According to DFT-PBEsol, TaTiCo6 (Cmmm) has a density of states within about 0.4 eV of the Fermi energy of 1.265 states/eV per atom, an electron spin polarization in an energy window around EF of -36.50 %, a largest single-site spin moment (m_max) of 1.037 μB and an alloy formation enthalpy from the I4/mmm parent compounds TiCo₃ and TaCo₃ of 2.781 meV per atom. According to DFT (r2SCAN), Ga substituting for Si (next to 3 Ge, 3 Mo, 2 Si and 1 Ta) in TaMo3Ge4Si4 (Pm) (25% Ga) has a density of states within about 0.4 eV of the Fermi energy of 0.369 states/eV per atom. According to hybrid DFT (HSE06), Ir₄Cu (I4/m) has a density of states within about 0.4 eV of the Fermi energy of 0.644 states/eV per atom. According to DFT (r2SCAN), CoPdSb2 (P-3m1) has a density of states within about 0.4 eV of the Fermi energy of 0.569 states/eV per atom. At the DFT (LDA) level, a substitutional Ta impurity at the Nb site (site 1 of 2) in NbWS₄ (Cm) (1 in 6) shows a density of states within about 0.4 eV of the Fermi energy of 0.361 states/eV per atom. At the DFT (r2SCAN) level, a neutral Hf vacancy (site 3 of 3) in Hf₃Zr₂C₃N₂ (P1) (30-atom cell) shows a density of states within about 0.4 eV of the Fermi energy of 0.151 states/eV per atom. At the DFT (r2SCAN) level, a substitutional Cu impurity at the Ni site (next to 3 Fe and 9 Ni) in Fe₃Co₃Ni₄ (P3m1) (6.25% Cu) shows a density of states within about 0.4 eV of the Fermi energy of 0.797 states/eV per atom and an electron spin polarization in an energy window around EF of -67.05 %. According to DFT (LDA), Bi substituting for Nb (site 1 of 2) in Ti3Nb2VN6 (Pmm2) (1 in 8) has a density of states within about 0.4 eV of the Fermi energy of 0.464 states/eV per atom.